DFT results

With r²SCAN+rVV10, we obtain for HAsO3 (metaarsenic acid) (P21/c) a mass density of 3.55 g/cm^3, an energy above the convex hull of competing phases of 35 meV atom⁻¹ and an E_coh of 3.97 eV atom⁻¹.
With r²SCAN+U, we obtain for BiCoO3 (bismuth cobaltite) (Pnma) an energy gain ΔE of the spin-spiral (SS) state vs. the lowest collinear state of 0.0 meV per magnetic atom, a proportion of the spin-twist energy penalty cancelled by competing interactions of 20 %, an angle away from parallel or antiparallel alignment for the spiral's nearest rotating spins of 0.00 deg and a turn angle per unit length of the magnetic spiral of 0 ° per nm.
Calculations on AlSiCN (P3m1) with diffusion Monte Carlo on cohesion (with LDA's fixed nodes) yield a diffusion Monte Carlo cohesive energy of 6.13 eV atom⁻¹.
Calculations on C11H15BF2 (P-1) with HSE06+D3 yield a calculated smallest direct gap of 4.48 eV, a mass density of 1.31 g/cm^3 and an energy above the convex hull of competing phases of 70 meV atom⁻¹.